We ran Boltzmann equation in r2SCAN+rVV10 on Mg3ZnTe4 (space group P-43m, No. 215) and found that its Wigner coherence term as a fraction of the total lattice thermal conductivity at room temperature (r2SCAN, Boltzmann transport) is 1.48 %, its max-to-min anisotropy ratio of the phonon thermal conductivity at room temperature from r²SCAN BTE calculations is 1.00, its lattice contribution to the thermal conductivity along the least conducting axis at room temperature, calculated by solving the BTE with the r²SCAN functional is 11.02 W/mK, its mean phonon Γ/ω at room temperature (r2SCAN BTE) is 0.98 % and its isotropically averaged lattice contribution to the thermal conductivity at room temperature (vdW-corrected r2SCAN) is 11.02 W/mK.

We ran Boltzmann equation in r2SCAN on NaGaSi2O6 clinopyroxene and found that its Wigner coherence term as a fraction of the total lattice thermal conductivity at room temperature (r2SCAN, Boltzmann transport) is 7.46 %, its max-to-min anisotropy ratio of the phonon thermal conductivity at room temperature from r²SCAN BTE calculations is 1.66, its lattice contribution to the thermal conductivity along the least conducting axis at room temperature, calculated by solving the BTE with the r²SCAN functional is 5.59 W/mK, its mean phonon Γ/ω at room temperature (r2SCAN BTE) is 1.68 % and its average κ_L (r2SCAN, 300 K) is 6.94 W/mK.